Compound & System & Method & Remark & Quadrupole coupling C_Q of ⁶⁷Zn [MHz] \\
\hline
amorphous In-Zn-O with In:Zn = 1:2 & Zn atom (bonded to 4 O; to 5 O without the defect; 2.35 Å from the defect) at an O vacancy (charge +2; the missing O was bonded to 4 Zn; nearest metals Zn at 2.0 Å, Zn at 2.4 Å, Zn at 2.8 Å, Zn at 2.8 Å and Zn at 3.1 Å) & LAK on r²SCAN geometries & such values missed their lab check; a learned potential made the glass; includes a lasting rearrangement of the glass & 15.3 \\
amorphous Ga-Zn-O with Ga:Zn = 1:5 & Zn atom (bonded to 4 O; 2.29 Å from the defect) at interstitial H (charge +1; as a hydroxyl; nearest metals Zn at 2.3 Å, Zn at 2.3 Å, Zn at 2.4 Å, Zn at 2.6 Å and Zn at 2.9 Å) & HSE06 on r²SCAN geometries & such values missed their lab check; a learned potential made the glass & -16.2 \\